DFT results

Fe9Co7 in Pm-3m, No. 221 by DFT (r2SCAN) -> ΔEf -0.20 eV per atom
Ba4(Se2)(SeH)2F4 in I4/mmm, No. 139 by GW (G₀W₀@HSE06) -> theoretical band gap 4.00 eV
Ca2SiB2O7 in P21/c by DFT (r2SCAN) -> calculated density 3.29 g/cm³, signed distance to the hull of all other phases (positive above) 32 meV per atom, E_coh per atom 6.47 eV per atom
Ba2PI in R-3m by r²SCAN+rVV10 -> calculated density 4.50 g/cm³, signed distance to the hull of all other phases (positive above) -84 meV per atom, E_coh per atom 4.07 eV per atom [experiment: density 4.48 g/cm³ (anti-α-NaFeO2 type)]
K2IrAt6 in P4/mnc, No. 128 by r²SCAN+rVV10 (remark: the magnetic order is undecided) -> largest atomic magnetic moment 0.16 μB, volume magnetization μ0M 0.00 T, magnitude of the spin polarization at the Fermi level 0.0 %, energy by which FM order is favored over the best competing order 0.0 meV per magnetic atom
Cs6Fe2Ge5As7 in P3m1, No. 156 by the learned potential PET-OMATPES, at its own relaxed structure and not DFT's -> MLIP-relaxed volume 29.33 Å³/atom, formation energy ΔEf with structures relaxed and evaluated by a machine-learned interatomic potential -0.321 eV per atom, ML-potential decomposition energy (negative if stable, all structures relaxed with the same potential) 128 meV per atom
GdIr3BeB in P63/mmc, No. 194 by DFT (r2SCAN) -> largest atomic magnetic moment 7.10 μB, volume magnetization μ0M 1.01 T, magnitude of the spin polarization at the Fermi level 19 %, energy by which FM order is favored over the best competing order 10 meV per magnetic atom
Na2ZnIn2S5 in C2/m, No. 12 by r²SCAN+rVV10 -> ΔEf -0.97 eV per atom